DFT results

B2 nitinol [Pm-3m] was studied in r2SCAN meta-GGA, where its DOS within ~0.2 eV of E_F equals 1.268 states/eV per atom and its avg. Fermi velocity v_F equals 3.578 10⁵ m/s. Within r2SCAN meta-GGA, W [Fm-3m] is found to have a DOS within ~0.2 eV of E_F of 1.219 states/eV per atom and an avg. Fermi velocity v_F of 4.807 10⁵ m/s. Within RPBE, ZrVCN [P3m1] (on the lattice of VNbCN) is found to have a DOS within ~0.2 eV of E_F of 0.758 states/eV per atom and an avg. Fermi velocity v_F of 2.469 10⁵ m/s. W2Hf2N5 [C2/m] was studied in DFT-LDA, where its DOS within ~0.2 eV of E_F equals 0.206 states/eV per atom.